Calculated properties

Within PBEsol, Ru replacing Cu at the Σ5 [001](310) symmetrical tilt boundary of fcc Cu (40-site bicrystal, 3.6 Å wide at its narrowest, GBs every 12 Å, one Ru atom per 0.20 nm² of GB, strained along the GB normal at 0 K with lateral lattice constants fixed, ε = 0 at the pristine bicrystal length, positive = tensile) is found to have a normal stress at 16.5% strain of 21.1 GPa and a normal stress at 17.25% strain of 21.5 GPa.